Calculations on the aqueous cleavage of the Al-N bond of Al(NH2)2(NH3)-NHAl(NH2)2(NH3) (a cluster model of AlN) by H2O2 (keeping its O-O bond) (3 further explicit waters, etchant at 1 mol/L, an alternative to the lowest path found, a path on which the metal first binds the new group) with PBE0-D3(BJ)/SMD//B3LYP-D4 (remark: this method missed its lab check; the metal has fewer neighbors than in many solids, so may react far more easily than its film; the metal may hold too few waters; ωB97M-V's barriers on metals are below measured ones; forms with a further bridge, which can be much lower, were left out) yield a ΔG‡(25 °C, largest rise from reactants or any earlier minimum) of 55.2 kJ/mol.

Calculations on the reaction of the HF2⁻ anion with Si(OSiH3)F2–OSiH3 (model compound for SiO2) that cleaves the Si–O linkage in water (plus 4 explicit H2O, etchant conc. 1 M, proceeding associatively) with r2SCAN-D4/SMD//B3LYP-D4 (remark: this method missed its lab check; rough, as its top isn't a saddle) yield a ΔG‡(25 °C, largest rise from reactants or any earlier minimum) of 21.6 kJ/mol and a log10 of the Eyring rate constant per bond (s⁻¹) at 25 °C and 1 M etchant of 9.0.